Computed values

| crystal | space group | method | volume [Å³ per atom] |
|---|---|---|---|
| In2Ga3As2Sb3 | Imm2 | LDA | 27.7 |